Calculated properties

a-InGaZnO₄ with interstitial H, charge state q = +1, hydroxyl with r(O–Zn) = 1.96, 2.14 Å, r(O–Ga) = 2.30 Å and r(H···O) = 1.7 Å to the next O by r2SCAN (remark: a learned potential made the glass; this method's wavenumbers just missed their lab check) → calculated harmonic O-H stretch frequency 3324 cm^-1, bond length d(O-H) 0.983 angstrom, H Bader charge 0.61 e
the reaction Al(CH3)3F* → Al(CH3)2F* + CH3* on Al-terminated Al3Ta(110) by harmonic transition-state theory on optB88-vdW//rev-vdW-DF2 (remark: the same calculation in rev-vdW-DF2 missed its lab check on barriers) → log10 k_fwd (s⁻¹) at 200 °C 8.6, log10 k_fwd (s⁻¹) at 300 °C 9.2, log10 k_fwd (s⁻¹) at 400 °C 9.6, log10 of the backward rate constant in site⁻¹ s⁻¹ at 300 °C and unit coverages 7.0
an adatom of Cl on free-standing monolayer 1T-ZrSe2 by rev-vdW-DF2 (remark: a shallow level, mostly set by the cell's size; depends on the cell's size; one charge is never the lowest in HSE06 (negative U); such values missed their lab check) → (−/0) CTL above the VBM 0.15 eV, (−/0) CTL below the CBM 0.30 eV, (0/-1) transition level referenced to vacuum -5.61 eV
short-circuited metal-insulator-metal stack (metal: Ag(110), insulator: wurtzite AlN(0001)), 8 cation planes thick, fcc Ag strained to fit the film, abrupt single-domain model, at the interface that the polarization points toward by r²SCAN+rVV10 (remark: not checked against measurements; the electrode is strained by up to 7.0%; an electrode reconstructed) → N_contacts/A for Al(film)–Ag(electrode) 26.4 per nm², shortest distance from a film aluminum atom to an electrode silver atom 2.68 angstrom, average length of interfacial contacts between Al atoms of the film and Ag atoms of the electrode 2.86 angstrom
the gas-phase dissociative ionization e⁻ + PbCl → Pb⁺ + Cl + 2 e⁻ by PBE0-D3(BJ)//ωB97X-D3(BJ) (remark: not checked against measurements) → thermochemical threshold at 0 K 10.33 eV
transition state of the gas-phase reaction Si(CH3)3(NHSi(CH3)3) + cyclo[NHSiH2NHSiH2] → Si(CH3)3(cyclo[NSiH2NHSiH2]) + Si(CH3)3(NH2), singlet path; second reactant: a molecular model of a silazane ring of two Si; surface modeled: silicon nitride by ωB97X-D3(BJ) → d(H–N) of the forming bond 1.09 angstrom, MBO of the forming H–N bond 0.72
beta-Si3N4 (P63/m), N on Si's site, net spin 0 μB at charge -3 and 1 μB at charge -4, in a metastable form at charge -3 by HSE06 (remark: a lower electronic state was found; one charge is never the lowest (negative U); the same atoms are lower as another defect; an unsure charge correction; from an extrapolated curve; such values missed their lab check) → relaxation energy in charge state -4, from the equilibrium geometry of charge state -3 3.62 eV
the aqueous cleavage of the Ge-Si bond of Ge(SiH3)F2-SiH3 (a cluster model of SiGe) by water, 3 further explicit waters, in pure water, direct path with no adduct by ωB97M-V/C-PCM//B3LYP-D4 (remark: this method missed its lab check; ωB97M-V's barriers for Ge and SiGe are far above those from measured etch rates) → overall free-energy barrier ΔG‡ (25 °C, largest climb from the reactants or any earlier minimum) 172.1 kJ mol⁻¹, log10 of the Eyring rate constant per bond (s⁻¹) in pure water at 25 °C -17.4
LaCl3(10-10), reaction La* + 3 Cl* + TMEDA(g) → La vacancy + LaCl3(TMEDA)(g) (TMEDA = tetramethylethylenediamine) at a top La atom (originally bonded to 8 Cl), 1.96 nm² cell by r²SCAN+rVV10 (remark: not checked against measurements) → ΔE_overall per atom removed 2.71 eV
rhombohedral LaAlO3 (R-3c), Cu on Al's site, in its lowest form at each charge by r2SCAN (remark: rough, as the host's stress is far from linear; the supercell may bias an open shell's anisotropy; not checked against measurements) → dE_f/dε for biaxial strain in the (001) plane, tension positive, q = 0 -89 meV/%, strain coefficient of the formation energy for uniaxial stress along [100], tension positive, charge state q = 0 -20 meV/%
bixbyite Sc₂O₃, interstitial Zn, Δμ_i = 0 for all elements, relative to the elemental phases by r²SCAN with HSE06 band edges (remark: a lower state may be missing; not checked against measurements) → E_form (E_F at midgap) 2.33 eV, thermodynamically stable charge state at E_F = E_VBM + E_g/2 2 e
a-InZnO (In:Zn = 5:1), In atom (bonded to 5 O; 3.94 Å from the defect) at interstitial H (charge +1; as a hydroxyl; nearest metals In at 2.4 Å, In at 2.5 Å, In at 2.6 Å, In at 2.8 Å and In at 3.3 Å) by r2SCAN (remark: such values missed their lab check, which had only other elements; a learned potential made the glass) → ¹¹⁵In quadrupole coupling C_Q (eQV_zz/h) 84 MHz, quadrupolar asymmetry parameter η_Q 0.42